Computed values

Compound; Space group; Case; Method; Seebeck coefficient at 900 K and a carrier concentration of 1e+18 cm⁻³ [uV/K]; Seebeck coefficient at 900 K and a carrier concentration of 1e+19 cm⁻³ [uV/K]; Seebeck coefficient at 900 K and a carrier concentration of 1e+20 cm⁻³ [uV/K]; Seebeck coefficient at 900 K and a carrier concentration of 1e+21 cm⁻³ [uV/K]
CaSn4Te5; Immm; holes; HSE06+SOC; 159; 304; 197; 81
Sb₄Se₃; R3̄m, No. 166; electrons as charge carriers; HSE06+SOC; 0; -13; -115; -75